DFT results

a-InGaZnO$_4$ cooled at a rate of 270 × 10¹² K/s, O atom (neighbours Ga at 1.85 Å (which has 4 O), In at 2.11 Å (5 O), In at 2.21 Å (6 O); 2.43 Å from the defect) at interstitial H (charge 0; as H on metal; nearest metals Zn at 1.7 Å, In at 2.1 Å, Ga at 2.7 Å, Zn at 2.8 Å and Ga at 3.0 Å); HSE06 on r²SCAN geometries (remark: a learned potential made the glass; the structure isn't a minimum in HSE06; this form is never the stable one in HSE06); isotropic hyperfine interaction constant of the ¹⁷O nucleus -21.5 MHz; ¹⁷O HFC tensor principal value of least magnitude 9.0 MHz; intermediate-magnitude principal component of the oxygen-17 hyperfine interaction 9.5 MHz; largest-magnitude ¹⁷O A-tensor principal component -82.9 MHz